Calculated properties

| compound | symmetry | theory | result |
|---|---|---|---|
| Cd2VO3(PO4) | Cm | r²SCAN | O 2p electron count per atom (filled states) 5.0; band center ε_2p − E_VBM of occupied O states -2.57 eV |
| Cs3Ga2F9 | P63/mmc | r²SCAN | F 2p electron count per atom (filled states) 5.7; band center ε_2p − E_VBM of occupied F states -1.04 eV |